Calculated properties

Q: What does DFT-PBE give for ordered InTe0.5S0.5 (space group P4/mmm)?
A: The average DOS within approximately ±0.2 eV of the Fermi level is 0.485 states/eV per atom.